Task: estimate the HSE12 result for Cu2HgGeS2Te2 (C2).
Answer: computed energy gap 0.9 eV

Q: What does HSE06 give for BaCo3Ni2 (P6/mmm) (lattice fixed to that of BaRh3Ni2)?
A: The magnetic moment per atom is 1.1 μB/atom.

Task: estimate the r2SCAN+D3(BJ) result for C10H18Br2N4S2Sn (P-1) (+2.4% uniaxial deformation along [010], cell otherwise fixed) (remark: doubtful: the cells may differ in a second way, such as a distortion that only some of them made, so their differences needn't come from the stated change).
Answer: orientationally averaged effective hole mass (harmonic average) 3.748 m0 and strain energy -0.392 meV/atom

Q: What does r²SCAN give for Mo3InO9 (P6mm) (+2.4% uniaxial strain along [0001])?
A: The average transverse strain is -0.309 %.